BEEF-vdW run on RhPtNiAl3 in P3m1, -1.5% biaxial strain in the (0001) plane finished: density of states within about 0.2 eV of the Fermi level = 0.519 states/eV per atom, energy relative to the unstrained cell = 6.783 meV/atom, mean in-plane stress, positive in tension = -5.261 GPa
PBEsol run on BaSrFe2C6 in Fm-3m finished: density of states within about 0.2 eV of the Fermi level = 0.876 states/eV per atom, spin polarisation near the Fermi level = 25.66 %, largest spin moment on one atom = 0.938 μB